Calculated properties

optB86b-vdW on r²SCAN geometries predicts that vacancy-mediated migration of K in hexagonal TaN (P$\bar{6}$2m) (on Ta's site, paired with a vacancy of Ta) (remark: not checked against measurements; activation energies built on it missed their lab check) has an E$_m$ in the (001) plane of 5.23 eV, an E$_m$ (3D), upper bound of 6.54 eV and an E$_{saddle}$,max (solute hops) − E$_{min}$ (solute–vacancy pair) of 1.86 eV.

ωB97M-V with measured sublimation enthalpies and rev-vdW-DF2's formation energy of the solid gives the reaction 1/2 [NiCl2]2(g) + 6 SiH3Cl(g) → NiSi2(s) + 4 SiH2Cl2(g) + 5 H2(g) (remark: this method missed its lab check) a ΔH$_r$ at 298 K of -3.75 eV.

PBEsol ΔSCF on r²SCAN+rVV10 geometries gives a C atom (in C6H16HfN2; bonded to 3 H and C; C-C 1.53 Å) of the adsorbed product of the step O-H* + O-Hf(NEtMe)3* → (O)2Hf(NEtMe)2* + HNEtMe (earlier: Hf(NEtMe)4 binds at O-H and loses NEtMe as HNEtMe) on hydroxylated m-ZrO$_2$(001) at a bridging OH coverage of 7.5 nm⁻² (coverage 0.93 per nm²) (remark: its lab check passed, but had no case like this; the product may have lower forms) a BE(C 1s) relative to E$_{vac}$ of the surface prior to adsorption (single-line experimental calibration) of 289.37 eV.

CCSD(T)//ωB97X-D3(BJ) gives gaseous TeCl(NiPr2) (name: chloro(diisopropylamido)tellurium) (remark: not checked against measurements; the ion is at best metastable) an adiabatic ionization energy of 7.62 eV.

DFT-PBEsol predicts that the band of the rock of CH3 bonded to C (mixed with the O-C stretch of CH2 bonded to C and O; C-C stretch of CH3 bonded to C; the 2nd highest in wavenumber of 3 such; 3 modes per cell) at the reacting site after the step O-H* + Si(OEt)4 → O-Si(OEt)3* + EtOH on a-InGaZnO$_4$ surface at a coverage of 6.9 OH/nm² (1.2 nm² cell) (remark: such values missed their lab check in r2SCAN+rVV10; one small patch, and a learned potential made the glass; the product may have lower forms) has a mean harmonic wavenumber weighted by IR intensity of 1093 1/cm.

harmonic transition-state theory on RPBE//rev-vdW-DF2 gives Nb(CH$_3$)$_3$Cl$_2$(ads) → Nb(CH$_2$)(CH$_3$)$_2$Cl$_2$(ads) + H(ads) on NbSi$_2$(10$\bar{1}$2) (Si termination, Si precoverage 13.7 nm⁻²) (1.53 nm² cell) (remark: the layer has a lower arrangement that the search missed; may be too fast, as any rise to the separated fragments isn't counted) a log10 of the probability of reaction per surface impingement from the gas at 300 °C of -16.2.

HSE06 on r²SCAN geometries predicts that an O atom (bonded to 1 In and 2 Ga; 2.73 Å from the defect) at interstitial H (charge -1; as H on metal; nearest metals Ga at 1.6 Å, In at 2.1 Å, Ga at 2.8 Å, Ga at 2.8 Å and Ga at 2.8 Å) in a-In-Ga-O (cation ratio In:Ga = 1:2) (remark: such values missed their lab check; a learned potential made the glass; usually not the lowest form at this charge) has a nuclear quadrupole coupling constant C_Q of ¹⁷O of 3.27 MHz.

HSE06 on r²SCAN geometries gives an O atom (bonded to 2 In and 2 Zn at 1.90 to 2.34 Å) in a-In-Zn-O (cation ratio In:Zn = 2:1) (defect-free, quenched sample 7) (remark: such values missed their lab check; a learned potential made the glass) a nuclear quadrupole coupling constant C_Q of ¹⁷O of -1.72 MHz.

rev-vdW-DF2 predicts that the band of the Si-O stretch of OH bonded to Si (mixed with the bend of OH bonded to Si; motion of the slab's own bonds; the higher in wavenumber of 2 such; one mode per cell) at the reacting site after the step O-HfCl2(OH)* + H2O → O-HfCl(OH)2* + HCl (earlier: HfCl4 binds at O-H and loses Cl as HCl, then H2O replaces the grafted group's Cl with OH, releasing HCl) on Q³ α-cristobalite SiO$_2$(101) surface (4.9 SiOH nm⁻²) (1.6 nm² cell) (remark: not checked against measurements; the product may have lower forms) has an I$_{IR}$ per cell (E ⊥ surface) of 2.1 km/mol.

DFT-r2SCAN gives the Y–vacancy complex (Y$_{Zr}$–Vac$_{O}$) in HfZrO$_4$ (Pc) (on the O site with 1 Hf + 2 Zr neighbours at a mean 2.11 Å, net spin 0 μB at charge -1 and 1 μB at charge -2, in a metastable form at charge -1) (remark: one charge is never the lowest (negative U); the pair isn't bound at some charges; such energies were too low in their lab check) an E$_{abs}$ for electron photoemission to the conduction band from q = -2 (vertical) of 0.80 eV.

PBE0-D3(BJ)/SMD//B3LYP-D4 predicts that the oxidation by H$_2$SO$_5$ in water of the Si-C bond of SiF$_3$-CH$_2$SiH$_3$, a molecular model of SiC or SiCO (3 further explicit waters, etchant at 1 mol/L, its parts already together, multistep oxidation) (remark: this method missed its lab check) has a relative Gibbs energy of the pre-reactive complex (25 °C, separated reactants as zero) of 27.3 kJ/mol, a ΔG of the adduct intermediate with respect to the separate reactants at 25 °C of 66.2 kJ/mol, a Gibbs energy of the second transition state relative to the separated reactants, C–O forms, Si–C breaks, O–O breaks and H transfer, 25 °C of 125.6 kJ/mol and a G(product complex) − G(separated reactants) at 25 °C of -275.1 kJ/mol.

binary-encounter-Bethe (BEB) theory on G0W0 levels//ωB97X-D3(BJ) predicts that gaseous GeBr2I (name: dibromoiodogermyl radical) (remark: this method missed its lab check) has a maximum total electron ionization cross section σ$_{max}$ of 17.7 Å².

CCSD(T)//ωB97X-D3(BJ) predicts that gaseous AlCl3(py) (name: trichloro(pyridine)aluminium) (remark: not checked against measurements) has an ionization energy without geometry relaxation of 10.75 eV, an adiabatic ionization energy of 9.94 eV, a vertical EA of 0.85 eV, an AEA of 1.37 eV and a VDE (anion) of 1.65 eV.

r²SCAN with HSE06 band edges + a polaron self-interaction correction predicts that Ca on Al's site in GaAl3P4 (P-43m) (an ordered alloy, in the growth that favours it most, with chemical potentials relative to the elements of -2.4 eV for Ca and -1.25 eV for Al) (remark: not converged with the cell's size; not checked against measurements) has an energy of formation for net charge 0 with the electron chemical potential at the VBM of 2.89 eV.

r²SCAN ΔSCF on r²SCAN+rVV10 geometries predicts that a surface O atom (bonded to Ga, and to Si of the adsorbate; level with the adsorbate-free surface's top heavy atom) beside the adsorbed product of the step O-H* + Si2Cl6 → O-Si(SiCl3)Cl2* + HCl (SiCl3 = trichlorosilyl) on GaN(0001) with 0.75 ML OH and 0.25 ML H$_2$O together capping every top Ga atom (coverage 0.95 per nm²) (remark: its lab check passed, but had no case like this; the slab has an unscreened polarization field; the surface is metastable, as it has a lower form; the slab's own field lowers the top's lines by roughly 0.2 eV against the substrate's; the product may have lower forms) has a BE(O 1s) relative to E$_{vac}$ of the surface prior to adsorption (single-line experimental calibration) of 535.95 eV.

r²SCAN+rVV10//rev-vdW-DF2 predicts that TaF$_4$ on Al$_3$Ta(110) with Al termination and an I precoverage of 2.9 per nm² (1.4 nm² cell) (remark: the same calculation in rev-vdW-DF2 missed its lab check on clean surfaces) has a binding energy to the surface (negative if bound) of -3.38 eV and a change in adsorbate binding energy from the clean surface (positive = weakened, negative = strengthened) of -0.07 eV.